{"compound": "the aqueous cleavage of the Si-F bond of Si(SiH3)3-F (a cluster model of silicon after a halogen's etch) by water", "system": "6 further explicit waters, in pure water, associative path", "method": "B3LYP-D4/C-PCM", "remark": "this method missed its lab check", "increase in Gibbs energy at 25 °C across the pair of points setting the barrier in ωB97M-V [kJ mol⁻¹]": 68.2}
{"compound": "aqueous cleavage of the Si-H bond of Si-H at a corner of a ten-atom cage cut from silicon and capped with H, as on a (111) face (a cluster model of silicon) by HF2⁻", "system": "associative pathway, 3 additional explicit waters, etchant concentration 1 mol/L", "method": "B3LYP-D4/C-PCM", "remark": "this method missed its lab check", "increase in Gibbs energy at 25 °C across the pair of points setting the barrier in ωB97M-V [kJ mol⁻¹]": 140.8}
{"compound": "the aqueous cleavage of the B-O bond of BF2-OSi(OH)3 (a cluster model of borosilicate glass) by water (helped by H3PO4)", "system": "3 further explicit waters, etchant at 1 mol/L, associative path", "method": "B3LYP-D4/C-PCM", "remark": "this method missed its lab check", "increase in Gibbs energy at 25 °C across the pair of points setting the barrier in ωB97M-V [kJ mol⁻¹]": 44.0}
{"compound": "breaking of the Al-N bond in a cluster model of AlN, Al(OH)2(H2O)-NHAl(OH)2(H2O), on reaction with HBr in the aqueous phase", "system": "3 additional explicit water molecules, 1 M preassociated etchant, direct pathway without adduct formation", "method": "B3LYP-D4/C-PCM", "remark": "this method missed its lab check; the metal has fewer neighbors than in many solids, so may react far more easily than its film; the metal may hold too few waters; ωB97M-V's barriers on metals are below measured ones; forms with a further bridge, which can be much lower, were left out", "increase in Gibbs energy at 25 °C across the pair of points setting the barrier in ωB97M-V [kJ mol⁻¹]": 69.1}
{"compound": "aqueous etch step in which acetic acid breaks the Ta-O bond of the Ta2O5 model cluster TaO(OH)2-OTaO(OH)2", "system": "with 3 extra explicit water molecules and 1 M etchant, route where the new group first attaches to the metal", "method": "B3LYP-D4/C-PCM", "remark": "this method missed its lab check; the metal has fewer neighbors than in many solids, so may react far more easily than its film; the metal may hold too few waters; ωB97M-V's barriers on metals are below measured ones; forms with a further bridge, which can be much lower, were left out", "increase in Gibbs energy at 25 °C across the pair of points setting the barrier in ωB97M-V [kJ mol⁻¹]": 76.1}
{"compound": "wet-etch step in which aqueous HF and H3O⁺ together break the Si-O bond of SiH(OSiH3)2-OSiH3 (a cluster representing HSQ)", "system": "3 more waters included explicitly, 1 mol dm⁻³ etchant with its components already associated, proceeds associatively", "method": "B3LYP-D4/C-PCM", "remark": "this method missed its lab check", "increase in Gibbs energy at 25 °C across the pair of points setting the barrier in ωB97M-V [kJ mol⁻¹]": 80.3}
{"compound": "the aqueous cleavage of the Si-O bond of Si(OSiH3)(OH)F-OSiH3 (a cluster model of SiO2) by F⁻", "system": "3 further explicit waters, etchant at 1 mol/L, associative path", "method": "B3LYP-D4/C-PCM", "remark": "this method missed its lab check", "increase in Gibbs energy at 25 °C across the pair of points setting the barrier in ωB97M-V [kJ mol⁻¹]": 59.3}
{"compound": "aqueous oxidation of the Si-Si bond of Si(OH)3-SiH3 (a cluster model of silicon) by peracetic acid with HF", "system": "microsolvated by 3 additional waters, 1 M etchant with its components preassociated, oxidation via a stepwise route", "method": "B3LYP-D4/C-PCM", "remark": "this method missed its lab check", "increase in Gibbs energy at 25 °C across the pair of points setting the barrier in ωB97M-V [kJ mol⁻¹]": 66.7}
{"compound": "Si-N cleavage reaction in the SiN_x wet etch by aqueous H3PO4 (model cluster Si(NH2)2F-N(SiH3)2)", "system": "associative pathway, 3 additional explicit waters, etchant concentration 1 mol/L", "method": "B3LYP-D4/C-PCM", "remark": "this method missed its lab check; probably overstates the barrier, as another protonated group would leave first; ωB97M-V's Si-N barriers are far below those from measured etch rates", "increase in Gibbs energy at 25 °C across the pair of points setting the barrier in ωB97M-V [kJ mol⁻¹]": 39.6}
{"compound": "aqueous Si–N bond cleavage in Si(OH)3-NH2 (Si3N4 cluster model) by H2O with the assistance of HF", "system": "associative pathway, 3 additional explicit waters, etchant concentration 1 mol/L", "method": "B3LYP-D4/C-PCM", "remark": "this method missed its lab check; another path, with a much lower barrier, may be taken instead; ωB97M-V's Si-N barriers are far below those from measured etch rates", "increase in Gibbs energy at 25 °C across the pair of points setting the barrier in ωB97M-V [kJ mol⁻¹]": 11.9}
{"compound": "the aqueous cleavage of the Si-H bond of SiH-H on an edge of a ten-atom cage cut from silicon and capped with H, as on a (100) face (a cluster model of silicon) by HF2⁻", "system": "3 further explicit waters, etchant at 1 mol/L, associative path", "method": "B3LYP-D4/C-PCM", "remark": "this method missed its lab check; a structure keeps a stray imaginary mode; the vibrations don't confirm a saddle; B3LYP-D4 and ωB97M-V disagree, so the saddle may be misplaced", "increase in Gibbs energy at 25 °C across the pair of points setting the barrier in ωB97M-V [kJ mol⁻¹]": 128.0}
{"compound": "aqueous cleavage of the Si-C bond of Si(OH)3-C≡CH (a cluster model of a low-k film, as made or after a plasma) by water", "system": "associative pathway in pure water, 3 extra explicit H2O", "method": "B3LYP-D4/C-PCM", "remark": "this method missed its lab check", "increase in Gibbs energy at 25 °C across the pair of points setting the barrier in ωB97M-V [kJ mol⁻¹]": 126.1}
{"compound": "aqueous cleavage of the Si-H bond of Si(OSiH3)3-H (a cluster model of silicon's native oxide) by water (helped by F⁻)", "system": "associative pathway, 3 additional explicit waters, etchant concentration 1 mol/L", "method": "B3LYP-D4/C-PCM", "remark": "this method missed its lab check", "increase in Gibbs energy at 25 °C across the pair of points setting the barrier in ωB97M-V [kJ mol⁻¹]": 108.6}
{"compound": "the aqueous cleavage of the Ga-As bond of GaCl2(H2O)-AsH2 (a cluster model of GaAs) by OH⁻", "system": "3 further explicit waters, etchant at 1 mol/L, hydrolysis", "method": "B3LYP-D4/C-PCM", "remark": "this method missed its lab check; the metal has fewer neighbors than in many solids, so may react far more easily than its film; the metal may hold too few waters; ωB97M-V's barriers on metals are below measured ones", "increase in Gibbs energy at 25 °C across the pair of points setting the barrier in ωB97M-V [kJ mol⁻¹]": 125.2}
{"compound": "breaking of the Ge-O bond in a cluster model of GeO2, Ge(OH)F2-OGe(OH)3, on reaction with OH⁻ in the aqueous phase", "system": "associative pathway, 3 additional explicit waters, etchant concentration 1 mol/L", "method": "B3LYP-D4/C-PCM", "remark": "this method missed its lab check", "increase in Gibbs energy at 25 °C across the pair of points setting the barrier in ωB97M-V [kJ mol⁻¹]": 56.0}
{"compound": "the aqueous cleavage of the Ge-O bond of Ge(OH)3-OGe(OH)3 (a cluster model of GeO2) by HF2⁻ with NH4⁺", "system": "3 further explicit waters, etchant at 1 mol/L, its parts already together, associative path", "method": "B3LYP-D4/C-PCM", "remark": "this method missed its lab check", "increase in Gibbs energy at 25 °C across the pair of points setting the barrier in ωB97M-V [kJ mol⁻¹]": 11.2}
{"compound": "Nb-O bond-breaking step in wet etching of Nb2O5 (modeled by the NbO(OH)2-ONbO(OH)2 cluster) by liquid water", "system": "hydrolysis in pure H₂O, 3 explicit waters in addition to the reactants", "method": "B3LYP-D4/C-PCM", "remark": "this method missed its lab check; the metal has fewer neighbors than in many solids, so may react far more easily than its film; the metal may hold too few waters; ωB97M-V's barriers on metals are below measured ones; forms with a further bridge, which can be much lower, were left out", "increase in Gibbs energy at 25 °C across the pair of points setting the barrier in ωB97M-V [kJ mol⁻¹]": 42.8}
{"compound": "aqueous cleavage of the Si-O bond of Si(CH(CH3)2)(OH)2-OSiH3 (a cluster model of a low-k film or a silane's monolayer) by HF with H3O⁺", "system": "3 more waters included explicitly, 1 mol dm⁻³ etchant with its components already associated, proceeds associatively", "method": "B3LYP-D4/C-PCM", "remark": "this method missed its lab check", "increase in Gibbs energy at 25 °C across the pair of points setting the barrier in ωB97M-V [kJ mol⁻¹]": 73.8}
{"compound": "Si–H bond scission by F⁻(aq) in the silicon model cluster Si(SiH3)2(OH)–H", "system": "associative pathway, 3 additional explicit waters, etchant concentration 1 mol/L", "method": "B3LYP-D4/C-PCM", "remark": "this method missed its lab check", "increase in Gibbs energy at 25 °C across the pair of points setting the barrier in ωB97M-V [kJ mol⁻¹]": 93.7}
{"compound": "aqueous-phase Si–H bond breaking induced by HF2⁻ in the SiH(GeH3)2–H cluster representing SiGe", "system": "associative pathway, 3 additional explicit waters, etchant concentration 1 mol/L", "method": "B3LYP-D4/C-PCM", "remark": "this method missed its lab check", "increase in Gibbs energy at 25 °C across the pair of points setting the barrier in ωB97M-V [kJ mol⁻¹]": 97.0}
{"compound": "the aqueous cleavage of the Ge-Ge bond of Ge(GeH3)3-GeH3 (a cluster model of germanium) by F⁻", "system": "3 further explicit waters, etchant at 1 mol/L, direct path with no adduct", "method": "B3LYP-D4/C-PCM", "remark": "this method missed its lab check; ωB97M-V's barriers for Ge and SiGe are far above those from measured etch rates", "increase in Gibbs energy at 25 °C across the pair of points setting the barrier in ωB97M-V [kJ mol⁻¹]": 176.6}
{"compound": "breaking of the Si-O bond in a cluster model of SiO2, Si(OSiH3)(OH)2-OSiH3, on reaction with H2SO4 in the aqueous phase", "system": "3 more waters included explicitly, 1 mol dm⁻³ etchant with its components already associated, proceeds associatively", "method": "B3LYP-D4/C-PCM", "remark": "this method missed its lab check", "increase in Gibbs energy at 25 °C across the pair of points setting the barrier in ωB97M-V [kJ mol⁻¹]": 68.4}
{"compound": "the aqueous cleavage of the Sn-O bond of Sn(OH)3-OSn(OH)3 (a cluster model of SnO2) by H2SO4", "system": "3 further explicit waters, etchant at 1 mol/L, its parts already together, a path on which the metal first binds the new group", "method": "B3LYP-D4/C-PCM", "remark": "this method missed its lab check; the metal has fewer neighbors than in many solids, so may react far more easily than its film; the metal may hold too few waters; ωB97M-V's barriers on metals are below measured ones; forms with a further bridge, which can be much lower, were left out", "increase in Gibbs energy at 25 °C across the pair of points setting the barrier in ωB97M-V [kJ mol⁻¹]": 49.7}
{"compound": "breaking of the Ge-Te bond in a cluster model of GeTe, GeH2(OH)-TeGeH3, on reaction with HCl in the aqueous phase", "system": "3 additional explicit water molecules, 1 M preassociated etchant, direct pathway without adduct formation", "method": "B3LYP-D4/C-PCM", "remark": "this method missed its lab check", "increase in Gibbs energy at 25 °C across the pair of points setting the barrier in ωB97M-V [kJ mol⁻¹]": 65.1}